Compound, Space group, System, Theory, Total spin-up minus spin-down population of the C atoms [electrons], Total spin-up minus spin-down population of the H atoms [electrons], Total spin-up minus spin-down population of the Si atoms [electrons], Total spin-up minus spin-down population of the V atoms [electrons]
4H-SiC, "P63mc, #186", "complex of substitutional vanadium on the Si site and the H interstitial, 4H polytype, charge -2, spin 1, on the quasi-cubic site of Si, about Cs symmetry", HSE06, 0.02, 0.06, 0.10, 1.82